1. cubic TeZn, point defect Si(i): r2SCAN+rVV10 distance between Si and its nearest neighbor Zn in the 0 charge state 2.28 angstrom, distance between Si and its nearest neighbor Zn in the -1 charge state 2.28 angstrom, distance between Si and its nearest neighbor Zn in the -2 charge state 2.27 angstrom